Crystal & System & Method & Remark & Band centre of the lowest spin-majority Ti d band within the conduction band, measured from the valence band maximum [eV] & Lower edge of the lowest majority-spin Ti d band in the conduction band relative to the VBM [eV] & Lowest majority-spin Ti d CB resonance, upper edge above E$_{v}$ [eV] & Electron filling of the lowest-lying majority-spin titanium d level within the conduction band [%] & Localization on Ti of the lowest majority-spin Ti d level in the CB [%] \\
\hline
Zn2SnO4 (P4122) with Ti on 6.25% of the Zn sites (1.5×10²¹ cm⁻³) & periodic array of neutral dopants, site beside 6 O, at the undoped r2SCAN lattice, site symmetry 2, no spin-orbit coupling & r2SCAN & not checked against measurements & 2.89 & 2.80 & 3.05 & 100 & 77 \\